First-principles data

Formula & System & Method & Remark & E_seg relative to the same defect in bulk CoSi (negative = bound) [eV] \\
\hline
diffusion of the interstitial O along the coincidence interface of B20 CoSi(001) with Ti-terminated TiN(111) & matched at 6:15 surface cells, rotated by 0°, TiN strained by 1.5% and -2.4% & r2SCAN & this method missed its lab check; an idealized interface; the host has moments that may be an artifact; not relaxed in its magnetic state; r2SCAN probably overstates its magnetism; the interface was relaxed in a higher electronic state & -4.01 \\